* N dangling bond (backed by three Si) near the interface of Si3N4 on Si(111), 5.2 Å into the amorphous Si3N4 from interface 1, total charge 0, reaction: N-H + H′2 → N-H′ + HH′: HSE06 (remark: one path at one site in one model; more than one step, with one saddle converged; not checked against measurements) energy of the transition state relative to the neutral passivated site alone and H2 in the gas 2.24 eV
* Si2=N• dangling bond near the Si3N4/polar Al0.25Ga0.75N interfaces, 2.4 Å into the amorphous Si3N4 from interface 2, the N face, (000-1), of Al0.25Ga0.75N against Si3N4, total charge 0, reaction: N-H + H′2 → N-H′ + HH′: r2SCAN (remark: one path at one site in one model; an end point may not be fully relaxed; more than one step, with one saddle converged; not checked against measurements) energy of the transition state relative to the neutral passivated site alone and H2 in the gas 1.52 eV
* a Ga dangling bond (backed by three N) near the interface of SiO2 on the polar faces of Al0.25Ga0.75N, 0.6 Å into the Al0.25Ga0.75N from interface 1, the metal face, (0001), of Al0.25Ga0.75N against SiO2, total charge 0, reaction: Ga-H + H′2 → Ga-H′ + HH′: RPBE (remark: one path at one site in one model; more than one step, with one saddle converged; not checked against measurements) energy of the transition state relative to the neutral passivated site alone and H2 in the gas 1.09 eV
* threefold-coordinated Ga atom with one dangling bond and three N neighbours, near the interface between SiO2 and the polar faces of GaN, 0.7 Å into the GaN from interface 1, the Ga face, (0001), of GaN against SiO2, total charge 0, reaction: among the atoms of Ga-H + H′2, a step that breaks Ga-O, Ga-H and H-H and forms Ga-H and H-H: r2SCAN (remark: one path at one site in one model; a more direct path may be much lower; not checked against measurements) energy of the transition state relative to the neutral passivated site alone and H2 in the gas 0.83 eV
* O dangling bond with one Si back-bond near the SiO2/Si0.5Ge0.5(001) interface, with the Si0.5Ge0.5 strained to Si, 5.3 Å into the amorphous SiO2 from interface 1, total charge 0, reaction: O-H + H′2 → O-H′ + HH′: r2SCAN (remark: one path at one site in one model; the same calculation in HSE06 missed its lab check) energy of the transition state relative to the neutral passivated site alone and H2 in the gas 2.88 eV